First-principles data

Formula  System  Functional  Shortest distance from the molecule's N to the surface's W [Å]  Elongation of the molecule's most stretched Si-N bond on adsorption [%]  Net Bader charge of the adsorbed molecule [e]
clean W(110)  (dimethylamino)trimethylsilane adsorbed, simulation cell cross-section 1.13 nm²  r2SCAN+rVV10  2.41  6  -0.08